Simulation summary

At the DFT-r2SCAN level, neutral antisite Si on the Fe sublattice (Si_Fe) in MnFeSi2 in P21, no. 4 (32-atom supercell) (remark: doubtful) shows a mean outward shift of the defect site's first shell of neighbours of 0.022 Å and a largest shift of a host atom of 0.221 Å.
According to DFT-PBEsol, a neutral Ta vacancy (next to 8 Rh and 4 Ta) in Ta3IrRh2 in P4/mmm (24-atom cell, from the pure elements) has a defect formation energy of 2.32 eV.
At the HSE06+D3(BJ) level, neutral antisite Ti on the Sn sublattice (Ti_Sn) (site 2 of 3) in TiSn3NbS10 in P3m1, no. 156 (supercell size: 45 atoms, reference: pure elements) (remark: doubtful: it includes the strain energy of another functional's geometry) shows a defect formation energy of -2.20 eV.
According to DFT-r2SCAN, a neutral Ta vacancy (V_Ta) in TaCu3Zn2 in P4/mmm, no. 123 (24-atom supercell) has a mean outward shift of the defect site's first shell of neighbours of -0.073 Å and a largest shift of a host atom of 0.110 Å.
According to DFT-HSE06, Nb on the Hf site (Nb_Hf) (site 1 of 2) in Hf2WTiO8 in Pm, no. 6 (1-in-4 replacement) (remark: doubtful: the cells may be in different spin or electronic states, so their differences needn't come from the stated change) has a net spin moment of the cell of 3 μB.
At the DFT-PBEsol level, Ba4CuZn in P4/mmm, no. 123 shows an elastic constant C33 of 26.67 GPa, an elastic constant C44 of 8.48 GPa, a Poisson's ratio (Hill average) of 0.236, a longitudinal speed of sound in a polycrystal of 2.510 km/s, a transverse speed of sound in a polycrystal of 1.475 km/s and an elastic Debye temperature of 144.1 K.
At the DFT (LDA) level, a (11-20)-oriented surface of NiCu2Al in R3m, no. 160 (3.9 Å thick film) (remark: doubtful: it includes the strain energy of another functional's geometry) shows a surface energy of 2.26 J/m².
According to r2SCAN+rVV10, a (110)-oriented surface of Co8Si in I4/mmm, no. 139 (20.8 Å thick film) has a net moment of 1.55 μB per atom.
At the r2SCAN+D3(BJ)-ATM level, Zn substituting for Al (site 4 of 5) in Ti4CuAl5 in P3m1 (1 in 20) shows a density of states within about 0.4 eV of the Fermi level of 0.707 states/eV per atom.
According to PET-MAD-S 1.6 (machine-learned potential), ReMo2WB8 in Pm, no. 6 has a bulk modulus of 268 GPa.
At the mBEEF level, a (010)-oriented surface of Hg3Se2Te in Cc, no. 9 (13.3 Å thick film) shows an electron affinity of 5.01 eV.
According to rVV10, a neutral S vacancy (V_S) (site 1 of 5) in W3Mo2S5Se5 in Cm, no. 8 (supercell size: 30 atoms, reference: pure elements) has a defect formation energy of 3.10 eV.
According to DFT-PBEsol, a neutral Ir vacancy (V_Ir) in Ru4Ir4Co in I4/mmm, no. 139 (27-atom supercell) has a density of states within about 0.4 eV of the Fermi level of 1.054 states/eV per atom, a spin polarisation near the Fermi level of -3.34 %, a net spin moment of the cell of 1.621 μB and a largest spin moment on one atom of 0.907 μB.
According to PET-OMAD-S (machine-learned potential), Si7C5Ge2 in I-4m2, no. 119 has a bulk modulus of 158 GPa.
At the DFT-PBEsol level, the (100) surface of Pd8Cu2In in C2/m (19.8 Å film) shows a work function of 4.91 eV.
According to DFT-PBEsol, Ag on the Pd site (Ag_Pd) (site 2 of 4) in HfPd9Zn2 in P4/mmm, no. 123 (1-in-36 replacement) has a substitution energy of 0.12 eV.